bare Cu(111), ordered monolayer of the thiol C11H24OS (R-SH → RS* + ½ H2, R = 11-hydroxyundecyl) by BEEF-vdW on rev-vdW-DF2 geometries (remark: this kind of calculation missed its lab check; without the metal adatoms that real thiolates bind) → grafting density σ with minimum energy per molecule (σ = 3.64, 4.55 or 5.21) 4.55 molecules/nm²